Computed values

WTaS4 (space group Pm, no. 6), lattice parameters set to WReS4 values; PBEsol; density of states within about 0.4 eV of the Fermi energy: 0.420 states/eV per atom
MgCoTe4 (space group P21/c); PBE; density of states within about 0.4 eV of the Fermi energy: 0.362 states/eV per atom; spin polarization near E_F: 35.80 %; maximum spin magnetic moment on a single atom: 0.846 Bohr magnetons
MnP-type nickel monosilicide (space group Pnma, no. 62); r2SCAN+rVV10; density of states within about 0.4 eV of the Fermi energy: 0.271 states/eV per atom
Si2CGe (space group Cm, no. 8), +2.4% [100] uniaxial strain, lateral dimensions fixed; PBEsol; density of states within about 0.4 eV of the Fermi energy: 0.179 states/eV per atom; applied uniaxial stress (σ > 0 for tension): 5.247 GPa